Calculated properties

Task: estimate the DFT-r2SCAN result for AlLiS<sub>2</sub> (space group No. 92).
Answer: average volume per atom 20.5 A^3/atom

Task: estimate the r2SCAN+U result for Co<sub>2</sub>F<sub>6</sub>Rb (space group No. 74).
Answer: average volume per atom 15.0 A^3/atom

Task: estimate the DD-r2SCANH with spin-orbit coupling result for K<sub>2</sub>La<sub>3</sub>Se<sub>6</sub>Tl (space group No. 12).
Answer: smallest vertical gap relative to the band gap E<sub>g</sub>, both from DD-r2SCANH 0.30 eV

Q: What does r2SCAN+rVV10 give for BiSe<sub>3</sub>Si (space group No. 148)?
A: The volumetric mass density is 5.74 g/cm3, the decomposition energy ΔE<sub>d</sub> (compound minus competing phases) is -29 meV per atom and the cohesive energy is 3.57 eV/atom.

Task: estimate the DFT-PBE result for PdRuZr<sub>2</sub> (space group No. 225).
Answer: ΔE<sub>f</sub> -0.59 eV/atom

Task: estimate the DFT-r2SCAN result for Ag<sub>3</sub>KS<sub>2</sub> (space group No. 12).
Answer: total magnetic moment per atom 0.00 Bohr magnetons per atom

Q: What does DFT-r2SCAN give for C<sub>2</sub>NbSc (space group No. 194)?
A: The ΔE<sub>f</sub> is -0.63 eV/atom.

Task: estimate the DFT-r2SCAN result for Np<sub>2</sub>Si<sub>4</sub>Zr<sub>3</sub> (space group No. 4).
Answer: maximum atomic magnetic moment μ<sub>max</sub> 3.68 μB, saturation magnetization 0.61 T, modulus of the electron spin polarization P(E<sub>F</sub>) 3 % and min(E<sub>non</sub>-FM) − E<sub>FM</sub> 22 meV per magnetic atom

Q: What does DFT-r2SCAN give for Au<sub>4</sub>Pd<sub>3</sub>Sn (space group No. 99)?
A: The volumetric mass density is 15.08 g/cm3, the decomposition energy ΔE<sub>d</sub> (compound minus competing phases) is 26 meV per atom, the cohesive energy is 3.88 eV/atom and the DOS(E<sub>F</sub>) is 0.22 per eV per atom.

Q: What does DFT-r2SCAN give for As<sub>4</sub>Fe<sub>6</sub>Ge<sub>2</sub>Na<sub>5</sub> (space group No. 35)?
A: The maximum atomic magnetic moment μ<sub>max</sub> is 2.95 μB and the min(E<sub>non</sub>-FM) − E<sub>FM</sub> is -133.2 meV per magnetic atom.

Task: estimate the DFT-r2SCAN result for GaSnSr (space group No. 187).
Answer: elastic shear modulus 30 GPa and Young's modulus 73 GPa

Q: What does DFT-r2SCAN give for CrF<sub>6</sub>Sc (space group No. 225)?
A: The total magnetic moment per atom is 0.00 Bohr magnetons per atom.

Task: estimate the HSEsol result for CuAlSiSe4 (space group P222).
Answer: calculated VBM–CBM gap 1.91 eV

Measurements on MnO (Fm-3m) find a formation enthalpy of -90.8 kcal/mol, or -1.97 eV/atom (298 K).
Task: estimate the r2SCAN+U result for MnO (space group No. 194).
Answer: ΔE<sub>f</sub> -1.95 eV/atom

Task: estimate the HSEsol result for MgZnTe2 (space group P-4m2).
Answer: total magnetic moment per atom 0.00 Bohr magnetons per atom

Q: What does r2SCAN+U give for MnO<sub>3</sub> (space group No. 123)?
A: The volumetric mass density is 3.46 g/cm3, the decomposition energy ΔE<sub>d</sub> (compound minus competing phases) is 722 meV per atom and the DOS(E<sub>F</sub>) is 0.40 per eV per atom.